{"compound": "bismuth triiodide (BiI₃)", "space_group": "P-31m, trigonal", "system": "free carriers (electrons)", "method": "HSE06 + SOC", "thermoelectric power (TEP) at 900 K with doping of 1e+18 per cubic centimetre [μV K⁻¹]": -531, "thermoelectric power (TEP) at 900 K with doping of 1e+19 per cubic centimetre [μV K⁻¹]": -336, "thermoelectric power (TEP) at 900 K with doping of 1e+20 per cubic centimetre [μV K⁻¹]": -165, "thermoelectric power (TEP) at 900 K with doping of 1e+21 per cubic centimetre [μV K⁻¹]": -71}
{"compound": "Au1 Sc1 Sr1 Te3", "space_group": "P2₁/m, monoclinic", "system": "free carriers (electrons)", "method": "HSE06 + SOC", "(S²σ/τ)_max at T = 300 K [×10¹⁰ W/(m K² s)]": 3.7, "(S²σ/τ)_max at T = 600 K [×10¹⁰ W/(m K² s)]": 10, "(S²σ/τ)_max at T = 900 K [×10¹⁰ W/(m K² s)]": 18}
{"compound": "Cu2ZnSiTe3S", "space_group": "Cm", "method": "r2SCAN + SOC", "remark": "The undoped crystal's own electrons and holes change the coefficient by 10 μV/K or more up to 10¹⁸ per cm³ at 600 K and up to 10¹⁹ at 900 K, and the second set's often at heavier doping and lower temperature too. Those values, of which some even have their sign reversed, hang on the gap, and on giving electrons and holes the same relaxation time. r2SCAN usually makes a gap too narrow. HSE06 gives these bands a gap of 1.02 eV", "intrinsic electrical conductivity in the most conductive direction divided by the relaxation time at 300 K [×10¹⁸ per Ω m s]": 0.00012, "intrinsic electrical conductivity in the most conductive direction divided by the relaxation time at 600 K [×10¹⁸ per Ω m s]": 0.042, "intrinsic electrical conductivity in the most conductive direction divided by the relaxation time at 900 K [×10¹⁸ per Ω m s]": 0.42, "undoped electrical conductivity over relaxation time along the second principal axis at 300 K [×10¹⁸ per Ω m s]": 5.6e-05, "undoped electrical conductivity over relaxation time along the second principal axis at 600 K [×10¹⁸ per Ω m s]": 0.020, "undoped electrical conductivity over relaxation time along the second principal axis at 900 K [×10¹⁸ per Ω m s]": 0.20}
{"compound": "C₂H₆KN₄O₄P", "space_group": "Fdd2, orthorhombic", "method": "r2SCAN+rVV10 and r2SCAN", "remark": "signs depend on the cell's orientation", "piezoelectric tensor component e15 [C/m²]": -0.10, "piezoelectric tensor component e24 [C/m²]": -0.06, "piezoelectric tensor component e31 [C/m²]": 0.00, "piezoelectric tensor component e32 [C/m²]": -0.04, "piezoelectric tensor component e33 [C/m²]": -0.10}
{"compound": "Ba3 O9 Sb2 Zn1", "space_group": "P6₃/mmc, hexagonal", "system": "hole transport", "method": "r2SCAN + SOC", "(S²σ/τ)_max at T = 300 K [×10¹⁰ W/(m K² s)]": 22, "(S²σ/τ)_max at T = 600 K [×10¹⁰ W/(m K² s)]": 32, "(S²σ/τ)_max at T = 900 K [×10¹⁰ W/(m K² s)]": 34}
{"compound": "Ca1 Rh2 Si2", "space_group": "I4/mmm, tetragonal", "system": "free carriers (electrons)", "method": "r2SCAN + SOC", "remark": "The undoped crystal's own electrons and holes change the coefficient by 10 μV/K or more up to 10²¹ per cm³ at 300 K, up to 10²¹ at 600 K and up to 10²¹ at 900 K, and the second set's often at heavier doping and lower temperature too. Those values, of which some even have their sign reversed, hang on the overlap, and on giving electrons and holes the same relaxation time. HSE06 gives these bands no gap", "thermoelectric power (TEP) at 300 K with doping of 1e+18 per cubic centimetre [μV K⁻¹]": 0, "thermoelectric power (TEP) at 300 K with doping of 1e+19 per cubic centimetre [μV K⁻¹]": 0, "thermoelectric power (TEP) at 300 K with doping of 1e+20 per cubic centimetre [μV K⁻¹]": 0, "thermoelectric power (TEP) at 300 K with doping of 1e+21 per cubic centimetre [μV K⁻¹]": 0}
{"compound": "As1 Cd1 P1 Si1", "space_group": "Cc, monoclinic", "system": "hole transport", "method": "r2SCAN + SOC", "thermoelectric power (TEP) at 600 K with doping of 1e+18 per cubic centimetre [μV K⁻¹]": 563, "thermoelectric power (TEP) at 600 K with doping of 1e+19 per cubic centimetre [μV K⁻¹]": 372, "thermoelectric power (TEP) at 600 K with doping of 1e+20 per cubic centimetre [μV K⁻¹]": 222, "thermoelectric power (TEP) at 600 K with doping of 1e+21 per cubic centimetre [μV K⁻¹]": 118}
{"compound": "Cs1 Se3 Tm1 Zn1", "space_group": "Cmcm, orthorhombic", "method": "r2SCAN+rVV10 and r2SCAN", "mean polar LO phonon energy [meV]": 21}
{"compound": "LiCa2SiN3", "space_group": "P21/c", "system": "at 600 K", "method": "r2SCAN meta-GGA", "lattice contribution to the thermal conductivity along a within one grain of size 100 nm [W/m·K]": 1.6, "lattice thermal conductivity along the b axis within a single 100 nm grain [W/m·K]": 1.9, "κL along c in a single 100 nm grain [W/m·K]": 2.3}
{"compound": "Bi1 Ga1 O5 Sr1", "space_group": "C2/c, monoclinic", "method": "r2SCAN meta-GGA", "frequency of the highest polar LO mode [cm-1]": 722}
{"compound": "B2 Ba2 Ca1 O6", "space_group": "C2/m, monoclinic", "method": "r2SCAN meta-GGA", "εs": 11.8}
{"compound": "Fe1 O8 P2 Zn1", "space_group": "P2₁/m, monoclinic", "system": "temp. 300 K", "method": "r2SCAN+U", "cubic-to-harmonic force ratio in percent at classical thermal displacements": 16, "percentage contribution of four-phonon processes to the scattering of heat-carrying phonons": 13, "tunnelling contribution as a percentage of thermal conductivity": 11}
{"compound": "La5 Nb2 O12", "space_group": "C2/m, monoclinic", "method": "r2SCAN meta-GGA", "La rms displacement from equilibrium along a, ⟨u_a²⟩^(1/2), at 298 K [angstrom]": 0.069, "root-mean-square displacement of lanthanum atoms along b at 298 K [angstrom]": 0.072, "La c-axis RMS displacement at 298 K [angstrom]": 0.069, "Nb rms displacement from equilibrium along a, ⟨u_a²⟩^(1/2), at 298 K [angstrom]": 0.061, "root-mean-square displacement of niobium atoms along b at 298 K [angstrom]": 0.068, "Nb c-axis RMS displacement at 298 K [angstrom]": 0.072}
{"compound": "Se6 Sn1 Sr5", "space_group": "C2/m, monoclinic", "method": "r2SCAN and r2SCAN+rVV10", "electronic contribution to the dielectric constant": 5.71, "phonon contribution to the static permittivity": 13.6, "refractive index n": 2.39, "birefringence": 0.004, "reflectance R (hν < Eg)": 0.168, "αe [Å³ per formula unit]": 52.5}
{"compound": "platinum diselenide (PtSe₂)", "space_group": "R-3m, rhombohedral", "system": "free carriers (electrons)", "method": "r2SCAN + SOC", "remark": "The undoped crystal's own electrons and holes change the coefficient by 10 μV/K or more up to 10¹⁹ per cm³ at 600 K and up to 10²⁰ at 900 K, and the second set's often at heavier doping and lower temperature too. Those values hang on the gap, and on giving electrons and holes the same relaxation time. r2SCAN usually makes a gap too narrow. HSE06 gives these bands a gap of 0.76 eV", "(S²σ/τ)_max at T = 300 K [×10¹⁰ W/(m K² s)]": 29, "(S²σ/τ)_max at T = 600 K [×10¹⁰ W/(m K² s)]": 81, "(S²σ/τ)_max at T = 900 K [×10¹⁰ W/(m K² s)]": 140}
{"compound": "Fe1 O8 Pt1 Sr4", "space_group": "Cmmm, orthorhombic", "method": "r2SCAN+U", "DOS(EF) (with SOC) [per eV per atom]": 0.49}